DFT results

## Ca-Zn-Ga-Al compound CaZn₂GaAl (space group Imm2), (100) surface, 6.1 Å thick film
vdW-DF-cx results
density of states within about 0.2 eV of the Fermi level: 0.564 states/eV per atom